DFT results

Q: What does r2SCAN give for an O atom (bonded to 2 In and 2 Ga at 1.94 to 2.25 Å) in a-InGaZnO (In:Ga:Zn = 4:2:3) (quenched structure 2, no defects) (remark: such values missed their lab check; a learned potential made the glass)?
A: The ¹⁷O QCC (C_Q) is 3.64 MHz and the quadrupolar asymmetry is 0.32.